DFT results

formula; symmetry; system; lab value; method; remark; result
Bi2SbAsSe3Te3; -; freestanding sheet; -; HSEsol; doubtful; ionization potential 5.81 eV
sodium lanthanum titanium oxide (NaLaTi2O6); Pmm2; -; -; HSEsol; -; calculated bandgap energy 3.47 eV
Ni-Zn-Sn compound NiZnSn2; P-3m1; at 7.5 GPa; -; PET-OMat-S (machine-learned potential); without LO-TO splitting; top zone-centre optical mode 268 1/cm
AlN; P63/mmc; -; AlN (P63mc): band gap 5.9 eV; GW (G0W0 from PBE); -; calculated bandgap energy 6.22 eV
ruthenium vanadium oxide (RuV3O8); Cmmm; -; -; PET-OMat-S (machine-learned potential); doubtful: it relaxed to a cell whose proportions differ from the given one's by over 8%; bulk modulus B_0 224 GPa
BaSrHfTiO6; Pmmm; -; -; SevenNet-0 (machine-learned potential); -; bulk modulus B_0 165 GPa
WMoS4; P-6m2; +2.4% uniaxial strain along [11-20]; -; PBE+D3(BJ); without LO-TO splitting; top zone-centre optical mode 463 1/cm
lithium vanadium oxide (LiVO2); I41/amd; +2.4% uniaxial strain along [110]; -; PBE; -; mean ε_trans -0.650 %